Simulation summary

pristine CoSi₂(111) terminated by a complete Si–Co–Si triple layer, surface Si atom (bonded to 3 Co and 2 Si, and to I of the adsorbate; 0.1 Å below the adsorbate-free surface's top heavy atom; one of 2 alike) beside intact adsorbed SiI4, 0.91 nm⁻² coverage by RPBE ΔSCF on r²SCAN+rVV10 geometries (remark: its lab check passed, but had no case like this; at best metastable, as a reacted form is lower) -> E_B(Si 2p3/2) (E_F = 0, calibrated to one experimental line) 99.15 eV, binding energy offset of the silicon 2p3/2 photoemission peak from the substrate's own peak -0.35 eV
bare α-Al2O3(0001), Si atom (in Cl2Si; bonded to 2 Cl, and to 3 O of the surface) of the adsorbed product of the step SiCl3* → SiCl2* + Cl* (earlier: Si2Cl6 dissociates at its bond to SiCl3; SiCl3 = trichlorosilyl), coverage 0.73 per nm² by PBEsol ΔSCF on r²SCAN+rVV10 geometries (remark: its lab check passed, but had no case like this; the product may have lower forms; less sure, as electrons probably drifted into a level that the hole pulls down) -> BE(Si 2p3/2) relative to E_vac of the surface prior to adsorption (single-line experimental calibration) 108.61 eV